DFT results

## orthorhombic Cs2Ag2ZrTe4 [#21]
HSE06 results
calculated smallest direct gap: 2.41 eV
volumetric mass density: 5.25 g/cm3
decomposition energy (negative if stable): -53 meV/atom

## rhombohedral AlSbO3 [#160]
r2SCAN results
average volume per atom: 11.4 Å3/atom